Calculated properties

Task: estimate the LDA result for Nb2SnS3Se3 [P3m1] (remark: doubtful: it includes the strain energy of another functional's geometry).
Answer: formation energy -0.78 eV atom⁻¹

Task: estimate the BLYP result for PtNiCuAl3 [Amm2] (remark: doubtful: it includes the strain energy of another functional's geometry).
Answer: formation energy -0.48 eV atom⁻¹

Q: What does HSE06 give for BaPdZn2 [R-3m]?
A: The formation energy is -0.49 eV atom⁻¹.

Q: What does r2SCAN give for Sn2Cd2SSe3 [R3m]?
A: The formation energy is -0.54 eV atom⁻¹.

Task: estimate the r2SCAN+SOC result for Ti4AsSiN2 [P-6m2].
Answer: formation energy -1.35 eV atom⁻¹

Task: estimate the r2SCAN result for Y2CrN [R-3m].
Answer: formation energy -0.67 eV atom⁻¹

Task: estimate the rev-vdW-DF2 result for Ta3Mo2WB6 [C2] (remark: doubtful: it includes the strain energy of another functional's geometry).
Answer: formation energy -0.65 eV atom⁻¹

Q: What does PET-OMat-S+D3(BJ) (machine-learned potential) give for In2BAs2Sb [Imm2]?
A: The formation energy is 0.07 eV atom⁻¹.

Task: estimate the RPA@r2SCAN result for RbAgS [P-6m2].
Answer: formation energy -0.81 eV atom⁻¹

Task: estimate the SCAN+rVV10 result for Ba2RuN2 [I4/mmm].
Answer: formation energy -0.62 eV atom⁻¹

Task: estimate the SG4 result for Be2GeSiP4 [I-4].
Answer: formation energy -0.31 eV atom⁻¹

Q: What does HSE06 give for MgMoSe4 [P2/c]?
A: The formation energy is -0.45 eV atom⁻¹.

Q: What does r2SCAN+rVV10 give for CaPb2Br5Cl [Cm]?
A: The formation energy is -1.71 eV atom⁻¹.

Q: What does GAM give for Zr2AuAl3 [R-3m]?
A: The formation energy is -0.55 eV atom⁻¹.

Q: What does rVV10 give for Hf3S2Se3Te [Cm]?
A: The formation energy is -1.14 eV atom⁻¹.

Q: What does WC give for SrCaCu2Ga2 [P-3m1]?
A: The formation energy is -0.30 eV atom⁻¹.

Q: What does HSE06 give for NaHTe [P21/m]?
A: The formation energy is -0.45 eV atom⁻¹.

Task: estimate the r2SCAN+rVV10 result for LaNi3Zn2 [Cmmm].
Answer: formation energy -0.32 eV atom⁻¹

Task: estimate the PBEsol result for Ge2MnTe4 [C2/m].
Answer: formation energy -0.06 eV atom⁻¹

Q: What does BLYP give for Co2N [Pnnm] (remark: doubtful: it includes the strain energy of another functional's geometry)?
A: The formation energy is 0.23 eV atom⁻¹.

Q: What does revTPSS give for Sc4AsN3 [Pm-3m] (remark: doubtful: it includes the strain energy of another functional's geometry)?
A: The formation energy is -1.40 eV atom⁻¹.

Q: What does PET-OMat-S (machine-learned potential) give for WMoPt2 [P4/mmm]?
A: The formation energy is -0.23 eV atom⁻¹.

Q: What does PET-OMAD-S (machine-learned potential) give for Ag3Cu [Pmm2]?
A: The formation energy is 0.09 eV atom⁻¹.

Task: estimate the optB88-vdW result for Ta2NbSi [Ama2].
Answer: formation energy -0.23 eV atom⁻¹